{"formula": "NbVCr", "sg": "Imma", "xc": "r²SCAN", "Nb 4d orbital occupancy per atom": 4.2, "normalized first moment of the occupied Nb 4d projected density of states about EF [eV]": -1.98, "V 3d orbital occupancy per atom": 3.9, "normalized first moment of the occupied V 3d projected density of states about EF [eV]": -1.68, "Cr 3d orbital occupancy per atom": 5.2, "normalized first moment of the occupied Cr 3d projected density of states about EF [eV]": -1.76}